Compound  System  Functional  Remark  log10 of the reactive sticking probability at 300 °C, assuming no blocking by the layer
elementary step HCHO(ad) → CH2(ad) + O(ad) on acac-modified Rh(111) (ligand density 1.9 nm⁻²)  1.57 nm² cell, acac: acetylacetonate  harmonic transition-state theory on optB88-vdW//rev-vdW-DF2  the same calculation in rev-vdW-DF2 missed its lab check on clean surfaces' barriers; any barrier to entering the layer is left out  -3.7
surface reaction (CH3)2NNH2* → CH3N(CH2)NH2* + H* over Ru(0001) at a chd coverage of 1.9 per nm²  1.59 nm² cell, chd: 1,3-cyclohexadiene  harmonic transition-state theory on rev-vdW-DF2  this method missed its lab check on clean surfaces' barriers; any barrier to entering the layer is left out; may be too fast, as any rise to the separated fragments isn't counted  0.0
loss of one O atom from adsorbed MoO2I2 to the Mo(321) surface, leaving MoOI2* and O*, at a CH3 precoverage of 7.2 per nm²  1.11 nm² of surface per periodic cell  harmonic transition-state theory on r²SCAN+rVV10//rev-vdW-DF2  the same calculation in rev-vdW-DF2 missed its lab check on clean surfaces' barriers; the saddle has no imaginary mode on a rigid slab; the layer rearranges into a higher form than its reference, and a lower one may exist; the search may have missed a lower arrangement of the layer; may be too fast, as any rise to the separated fragments isn't counted  0.0
reaction Ir(C2H4)2(Cp)* → Ir(C2H4)(Cp)* + C2H4* on Ir(211) precovered with 7.7 NH per nm²  1.82 nm² of surface per periodic cell  harmonic transition-state theory on RPBE//rev-vdW-DF2  the barrier may be too high, as the path starts above the reactants' lowest state; DFT didn't follow the whole path; may be too fast, as any rise to the separated fragments isn't counted  -31.2